Calculated properties

β-MnS (F$\bar{4}$3m, no. 216) / RPBE / TO phonon frequency at Γ: 264 cm^-1
rock-salt YbTe / vdW-DF3-opt2 / TO phonon frequency at Γ: 121 cm^-1; vs experiment: zone-centre TO phonon = 98 cm⁻¹ (IR)
rutile MgF$_{2}$ (P4$_{2}$/mnm, no. 136) / PBE+D3 (remark: the highest polar mode's) / TO phonon frequency at Γ: 440 cm^-1
cubic spinel CdCr$_{2}$O$_{4}$ / revPBE+D3 (remark: the highest polar mode's) / TO phonon frequency at Γ: 578 cm^-1
rock-salt NaCl (Fm-3m) / rVV10 / TO phonon frequency at Γ: 176 cm^-1; vs experiment: zone-centre TO phonon = 166.5 cm⁻¹ (NaCl type, infrared absorption)
hexagonal GaN / BLYP (remark: the highest polar mode's) / TO phonon frequency at Γ: 505 cm^-1; vs experiment: zone-centre TO phonon = 558 cm⁻¹ (wurtzite, 300 K, E1, Raman scattering)
calcite-type FeBO$_{3}$ / r2SCAN+U, with HSE06's ε∞ (remark: the highest polar mode's) / TO phonon frequency at Γ: 1190 cm^-1
K$_{3}$GdF$_{6}$ (P2$_{1}$/c, no. 14) / GGA-PBEsol (remark: the highest polar mode's) / TO phonon frequency at Γ: 372 cm^-1